Simulation summary

A15 Mo3Al in Pm-3n
functional: r2SCAN
shear modulus: 130 GPa
Young's modulus: 330 GPa
Poisson ratio: 0.27
density: 8.64 g/cm³
hydrostatic bulk modulus: 236 GPa
universal anisotropy index: 0.18
experiment: density 8.2 g/cm³